DFT results

At the HISS level, fluorine substituting for oxygen in amorphous indium gallium zinc oxide (In:Ga:Zn = 1:4:1) (at an O site originally bonded to Ga at 1.90 Å, Ga at 1.90 Å, Ga at 1.92 Å, Fermi level at the conduction band minimum, against ½F2 and ½O2) (remark: a learned potential made the glass; not checked against measurements; one site in one model; may include the glass's own relaxation; includes a lasting rearrangement of the glass) shows a formation energy (charge -1) of 0.09 eV. According to HSE06, a-SiO$_2$/a-InGaZnO$_4$ interface with a nearby oxygen vacancy (1.5 Å into the amorphous SiO2 from interface 2, at a site bonded to 2 Si, Fermi level at the VBM of amorphous InGaZnO4, against O2 molecules) (remark: one site in one model; includes a wider rearrangement of the stack; the carrier is trapped on other atoms nearby; a lower state of another sort isn't counted; not converged with the cell's size; not checked against measurements) has a formation energy (charge 0) of 4.70 eV. At the HISS level, V_OH defect (one H inside an O vacancy) in a-In-Ga-Zn-O with In:Ga:Zn = 10:1:1 (mean over sites, Fermi level at the conduction band minimum, against ½O2 and ½H2) (remark: a learned potential made the glass; not checked against measurements) shows a formation energy (charge +1) of 3.28 eV. According to RPBE//rev-vdW-DF2, adsorbed BBB on Rh(211) (remark: the same calculation in rev-vdW-DF2 missed its lab check; the surface itself rearranges; some starts fell apart, so it may be short-lived) has a formation energy (against BH3(g) and H2(g)) of -4.41 eV. According to RPBE//rev-vdW-DF2, CH$_2$C on Si-terminated NiSi$_2$(111) (remark: the same calculation in rev-vdW-DF2 missed its lab check) has a formation energy (against CH4(g) and H2(g)) of 3.37 eV. According to HISS, interstitial H near the interface of SiO2 on Si0.75Ge0.25(110) strained to Si (0.6 Å into the Si0.75Ge0.25 from interface 2, bonded to 2 Si at charge +1, bonded to 1 Si at charge -1, Fermi level at the VBM of Si0.75Ge0.25, against H2 molecules) (remark: one site in one model; not checked against measurements) has a formation energy (charge +1) of 0.76 eV, a formation energy (charge 0) of 1.55 eV and a formation energy (charge -1) of 2.14 eV. At the optB88-vdW//rev-vdW-DF2 level, SiCl$_2$OH* on Si-terminated t-WSi$_2$(112) (remark: the same calculation in rev-vdW-DF2 missed its lab check; some starts fell apart, so it may be short-lived) shows a formation energy (against H2O(g), SiH4(g), HCl(g) and H2(g)) of -3.66 eV. At the HISS level, near-interfacial O_i defect in an a-HfO$_2$/a-SiO$_2$ stack (0.3 Å into the amorphous HfO2 from interface 2, bonded to 2 O at charge +2, bonded to 1 Hf + 1 Si at charge -2, Fermi level at the VBM of amorphous HfO2, against O2 molecules) (remark: one site in one model; not converged with the cell's size; not checked against measurements) shows a formation energy (charge +2) of -0.71 eV. At the RPBE//rev-vdW-DF2 level, CH2N adsorbed on Al-terminated Al3Ti(110) (remark: the same calculation in rev-vdW-DF2 missed its lab check) shows a formation energy (against CH4(g), NH3(g) and H2(g)) of 1.38 eV. At the HSE06 (relaxed in HSE06) level, fluorine substituting for oxygen in amorphous indium gallium zinc oxide (In:Ga:Zn = 3:1:2) (at an O site originally bonded to Ga at 1.90 Å, In at 2.04 Å, In at 2.20 Å, Fermi level at the conduction band minimum, against ½F2 and ½O2) (remark: a learned potential made the glass; not checked against measurements; one site in one model) shows a formation energy (charge +1) of -1.46 eV and a formation energy (charge -1) of 0.35 eV. At the optB88-vdW//rev-vdW-DF2 level, the adsorbed Ta(HBr)(NH)Br$_4$ species on the N-terminated (10$\bar{1}$1) facet of ε-phase TaN (remark: the same calculation in rev-vdW-DF2 missed its lab check; some starts fell apart, so it may be short-lived) shows a formation energy (against Ta(s), HBr(g), NH3(g) and H2(g)) of -7.07 eV. At the optB88-vdW//rev-vdW-DF2 level, adsorbed CH$_3$C(O)NCH on Co(0001) (remark: the same calculation in rev-vdW-DF2 missed its lab check) shows a formation energy (against CH4(g), NH3(g), H2O(g) and H2(g)) of 3.16 eV. At the HISS level, a-Al$_2$O$_3$/a-InGaZn$_4$O$_7$ interface with a nearby oxygen vacancy (2.6 Å into the amorphous InGaZn4O7 from interface 2, at a site bonded to 3 In, Fermi level at the VBM of amorphous InGaZn4O7, against O2 molecules) (remark: one site in one model; not checked against measurements) shows a formation energy (charge +1) of 1.06 eV and a formation energy (charge 0) of 4.04 eV. At the HISS level, near-interfacial H_i defect in an a-Al$_2$O$_3$/a-In$_3$GaZn$_2$O$_8$ stack (2.8 Å into the amorphous In3GaZn2O8 from interface 1, bonded to 1 O at charge +1, bonded to 1 In + 1 Zn at charge -1, Fermi level at the VBM of amorphous In3GaZn2O8, against H2 molecules) (remark: one site in one model; not checked against measurements) shows a formation energy (charge 0) of 2.34 eV and a formation energy (charge -1) of 4.08 eV. At the DD-PBE0 level, the N_O defect in amorphous Ga$_2$O$_3$ (at an O site originally bonded to Ga at 1.90 Å, Ga at 1.90 Å, Ga at 1.98 Å, Fermi level at the conduction band minimum, against ½N2 and ½O2) (remark: a learned potential made the glass; not checked against measurements, and a related check on crystals missed; a single hole may be bound too weakly; one site in one model) shows a formation energy (charge 0) of 4.59 eV. According to r2SCAN+rVV10//rev-vdW-DF2, TiH(NH$_2$)F* on N/Ti-terminated TiN(100) (remark: the same calculation in rev-vdW-DF2 missed its lab check) has a formation energy (against Ti(s), HF(g), NH3(g) and H2(g)) of -3.78 eV. According to optB88-vdW//rev-vdW-DF2, Si$_2$* on Si-terminated t-MoSi$_2$(112) (remark: the same calculation in rev-vdW-DF2 missed its lab check; the surface itself rearranges) has a formation energy (against SiH4(g) and H2(g)) of -0.22 eV. According to HISS, amorphous indium gallium zinc oxide (In:Ga:Zn = 3:2:1 in atomic ratio) with interstitial chlorine (mean over sites, Fermi level at the conduction band minimum, against ½Cl2) (remark: a learned potential made the glass; not checked against measurements) has a formation energy (charge -1) of -0.90 eV. According to r²SCAN, nitrogen substituting for oxygen in amorphous InGaZnO$_4$ with a low density of 4.75 g/cm³ (at an O site originally bonded to Ga at 1.86 Å, Ga at 1.89 Å, In at 2.23 Å, Fermi level at the conduction band minimum, against ½N2 and ½O2) (remark: a learned potential made the glass; not checked against measurements, and a related check on crystals missed; a single hole may be bound too weakly; one site in one model) has a formation energy (charge 0) of 4.62 eV. According to rev-vdW-DF2, the SiCl/CoSi(100) adsorption system (Co/Si-terminated, precovered with 16.2 Si atoms nm⁻²) (1.17 nm² cell) (remark: this method missed its lab check on clean surfaces; the surface itself rearranges; the layer rearranges into a lower form than its reference; an adsorbed state may be short-lived; the layer is metastable) has a formation energy (against SiH4(g), HCl(g) and H2(g)) of -1.79 eV and a change in adsorption energy from the clean surface (positive if weaker) of -0.28 eV. At the optB88-vdW//rev-vdW-DF2 level, surface-bound Mo(HCl)(NH$_2$) on (001)-oriented, Mo/N-terminated beta-phase Mo$_2$N (remark: the same calculation in rev-vdW-DF2 missed its lab check; some starts fell apart, so it may be short-lived) shows a formation energy (against Mo(s), HCl(g), NH3(g) and H2(g)) of -0.05 eV. At the HSE06 (relaxed in HSE06) level, N on O's site in amorphous In-Ga-Zn oxide (In:Ga:Zn = 1:1:4) (at an O site originally bonded to Ga at 1.83 Å, Zn at 1.98 Å, In at 2.05 Å, Fermi level at the conduction band minimum, against ½N2 and ½O2) (remark: a learned potential made the glass; not checked against measurements, and a related check on crystals missed; one site in one model) shows a formation energy (charge +1) of 5.39 eV, a formation energy (charge 0) of 4.78 eV and a formation energy (charge -1) of 4.30 eV. At the optB88-vdW//rev-vdW-DF2 level, SiHBr$_2$ adsorbed on the ScSi (010) face terminated by scandium and silicon (c axis shortest, b axis longest) (remark: the same calculation in rev-vdW-DF2 missed its lab check; the program warned about an electronic state; an adsorbate has partly split; some starts fell apart, so it may be short-lived) shows a formation energy (against HBr(g), SiH4(g) and H2(g)) of -3.80 eV. According to rev-vdW-DF2, adsorbed SiH$_2$OH on Mo(111) (remark: this method missed its lab check) has a formation energy (against H2O(g), SiH4(g) and H2(g)) of -3.42 eV.